First-principles data

* In2GaSb3 (Imm2), (010) surface, 6.8 Å film: HSE03 EA 4.30 eV
* SiGe (Imm2), (010) surface, 12.9 Å film, hydrogen-capped: RPBE VBM depth below vacuum 4.35 eV
* Li3Ga2(0001) surface (R-3m, no. 166), 4.6 Å thick layer: WC DOS within ~0.2 eV of EF 0.548 states/eV per atom
* 2H-SiC (P63mc), (11-20) surface, 12.3 Å film, hydrogen-capped: DFT (LDA) (remark: doubtful: it includes the strain energy of another functional's geometry) surface energy referenced to the bulk and molecular H2 -0.148 J m-2
* LuIn3(111) surface (Pm-3m, no. 221), 10.4 Å thick layer: DFT-r2SCAN WF 4.11 eV
* CuPt-ordered GaAs0.5Sb0.5(11-20) surface (R3m, no. 160), 8.5 Å thick layer: DFT-r2SCAN EA 3.95 eV
* Bi2O2S(101) surface (I4/mmm, no. 139), 7.4 Å thick layer: PET-OMat-S (machine-learned potential) γ_surf 0.31 J m-2
* YAgMg (P31m, no. 157): rev-vdW-DF2 DOS within ~0.4 eV of EF 0.831 states/eV per atom
* Mg5ZnO6(010) surface (Cmmm, no. 65), 19.0 Å thick layer: DFT (LDA) calculated bandgap energy 2.48 eV
* ordered In0.6Ga0.4P0.6As0.4(010) surface (Imm2, no. 44), 4.0 Å thick layer: DFT (LDA) mean nearest-neighbour distance 2.393 Å, geometric slab thickness excluding atomic radii 3.277 Å, minimum interatomic distance 2.265 Å
* GaAlO3 (R3, no. 146), Cl_{O} (site 2 of 2), 1/24 substitution: MACE-MPA-0 (machine-learned potential) substitutional energy 3.43 eV
* A15 Cr3Si, neutral Si_{Cr}, calculated in a cell of 32 atoms: DFT-PBEsol DOS within ~0.4 eV of EF 0.693 states/eV per atom
* Al5InGa2P2As6 (Pm): DFT-PBEsol mean atomic volume 22.8 Å³/atom
* CoCuGe2 (Pmn21), (100) surface, 7.0 Å film: vdW-DF2 DOS within ~0.2 eV of EF 0.677 states/eV per atom
* Ag2O, (111) slab, roughly 11 angstroms thick: HSE06+D3(BJ) calculated smallest valence-to-conduction band gap at the same k-point 1.495 eV
* CsTlSnF6 (P3m1): DFT-r2SCAN (remark: doubtful) electron effective mass 1.40 m₀
* Ta3NbS8 (Pmm2): PBE+D3(BJ) a-axis lattice constant 3.299 Å, lattice constant b 11.69 Å, c-axis lattice parameter 5.723 Å
* ordered AlAs0.5P0.5 (P-4m2, no. 115): MS2 calculated bandgap energy 1.61 eV
* ordered MoSe0.5Te1.5 (P3m1, no. 156), neutral Mo_{Se}, calculated in a cell of 24 atoms: DFT (LDA) calculated maximum gap around the Fermi energy 0.284 eV, calculated energy separation between the highest filled and lowest empty states 0.000 eV
* ordered CuIn0.5Ga0.5O2(10-10) surface (P-3m1, no. 164), 10.9 Å thick layer: revPBE+D3(BJ) VBM depth below vacuum 4.81 eV
* CdZn, (11-20) film, about 9 Å thick: DFT (LDA) WF 4.30 eV
* Pb3ZrTi2O9 (P4mm, no. 99), neutral Pb_{Ti} (site 1 of 2), calculated in a cell of 30 atoms: DFT-HSE06 calculated maximum gap around the Fermi energy 2.598 eV, calculated energy separation between the highest filled and lowest empty states 2.598 eV
* LiMg6MnO8 (P4/mmm, no. 123), H_{O} (next to 6 Mg), 1/16 substitution: DFT-PBEsol a-axis lattice constant 4.216 Å, c-axis lattice parameter 8.433 Å, average distance from the dopant site to its 6 nearest neighbors 2.191 Å, relative variation of the volume per atom 1.429 %
* B-Ta2O5, neutral Vac_{Ta}, calculated in a cell of 28 atoms: TPSS total spin magnetic moment of the cell 1 μ_B, highest spin magnetic moment among all atomic sites 0.351 μ_B